Calculations on Ga3Pt4LaSr2 [No. 115] with r²SCAN yield an ωp of 3.35 eV, an RMS Fermi velocity of 3.91 ×10⁵ m/s, a product of resistivity and mean free path of 19.3 ×10⁻¹⁶ Ω m², a smallest principal plasma frequency of 2.13 eV, a largest intraband plasma frequency of 3.82 eV and a best-axis ρλ of 15.5 ×10⁻¹⁶ Ω m².
With r²SCAN, we obtain for cubic perovskite barium ruthenium trioxide [No. 221] an ωp of 4.22 eV, an RMS Fermi velocity of 6.00 ×10⁵ m/s, a product of resistivity and mean free path of 16.7 ×10⁻¹⁶ Ω m² and a current spin polarization of -38 %.
With r²SCAN, we obtain for BaPd2GaSn [P4/nmm] an ωp of 4.52 eV, an RMS Fermi velocity of 6.65 ×10⁵ m/s, a product of resistivity and mean free path of 16.5 ×10⁻¹⁶ Ω m², a smallest principal plasma frequency of 2.67 eV, a largest intraband plasma frequency of 5.20 eV and a best-axis ρλ of 12.5 ×10⁻¹⁶ Ω m².
With r²SCAN, we obtain for Mn21Nb2C6 [No. 225] an ωp of 1.27 eV, an RMS Fermi velocity of 1.07 ×10⁵ m/s, a product of resistivity and mean free path of 36.0 ×10⁻¹⁶ Ω m² and a current spin polarization of 7 %.
With r²SCAN, we obtain for Mg7Sc2 [No. 162] an ωp of 2.44 eV, an RMS Fermi velocity of 3.27 ×10⁵ m/s, a product of resistivity and mean free path of 30.1 ×10⁻¹⁶ Ω m², a smallest principal plasma frequency of 2.35 eV, a largest intraband plasma frequency of 2.48 eV and a best-axis ρλ of 29.6 ×10⁻¹⁶ Ω m².
Calculations on In4Rh5Mn [No. 123] with r²SCAN yield an ωp of 3.91 eV, an RMS Fermi velocity of 6.35 ×10⁵ m/s, a product of resistivity and mean free path of 22.8 ×10⁻¹⁶ Ω m², a smallest principal plasma frequency of 3.47 eV, a largest intraband plasma frequency of 4.11 eV and a best-axis ρλ of 20.1 ×10⁻¹⁶ Ω m².
With r²SCAN, we obtain for Sc2ZrO [Cmmm] an ωp of 2.51 eV, an RMS Fermi velocity of 2.34 ×10⁵ m/s, a product of resistivity and mean free path of 19.5 ×10⁻¹⁶ Ω m², a smallest principal plasma frequency of 1.67 eV, a largest intraband plasma frequency of 3.09 eV and a best-axis ρλ of 13.0 ×10⁻¹⁶ Ω m².
With r²SCAN, we obtain for Sn4AuSeS2 [No. 10] an ωp of 4.17 eV, an RMS Fermi velocity of 7.44 ×10⁵ m/s, a product of resistivity and mean free path of 22.8 ×10⁻¹⁶ Ω m², a smallest principal plasma frequency of 4.01 eV, a largest intraband plasma frequency of 4.27 eV and a best-axis ρλ of 20.3 ×10⁻¹⁶ Ω m².